With vdW-DF2, we obtain for Ga4AlBAs6 (#156) ((11-20)-plane biaxial strain: -1%) an E(ε) − E(0) of 1.819 meV per atom and an average in-plane stress (tensile positive) of -1.215 GPa.
With PET-MAD-S 1.6 (machine-learned potential), we obtain for Ca2AsI (#156) (shear strain of +3.38% between the [0001] and [1-100] directions) an E(ε) − E(0) of -0.586 meV per atom and a σ_shear of -0.115 GPa.
With PET-MAD-S 1.6 (machine-learned potential), we obtain for TiNbMo14 (#65) (uniaxial strain ε = +1.5% along [001]) an E(ε) − E(0) of 2.512 meV per atom and a stress along the uniaxial loading direction (positive for tension) of 3.416 GPa.
Calculations on orthorhombic tungsten trioxide (#60) (uniaxial strain ε = +3.6% along [001]) with PET-OMat-S (machine-learned potential) (remark: doubtful) yield an E(ε) − E(0) of 11.49 meV per atom and a stress along the uniaxial loading direction (positive for tension) of 5.976 GPa.
With rVV10, we obtain for Ne (neon) (#229) ((001)-plane biaxial strain: +2%) an E(ε) − E(0) of -0.070 meV per atom and an average in-plane stress (tensile positive) of 0.003 GPa.
Calculations on Mg2ZrTiO6 (R3) (-1.2% biaxial strain in the (11-20) plane) with CHGNet 0.3.0 (machine-learned potential) yield an E(ε) − E(0) of 2.206 meV per atom and an average in-plane stress (tensile positive) of -2.643 GPa.
With MACE-MPA-0 (machine-learned potential), we obtain for Ir3Pt2Al5 (P4/mmm) (-1% biaxial strain in the (001) plane) an E(ε) − E(0) of 1.762 meV per atom and an average in-plane stress (tensile positive) of -2.089 GPa.
With PET-OMAD-S (machine-learned potential), we obtain for ordered Sr0.5Ca1.5RuGa (#8) (shear strain of +2.25% between the [010] and [100] directions) an E(ε) − E(0) of 0.879 meV per atom and a σ_shear of 0.401 GPa.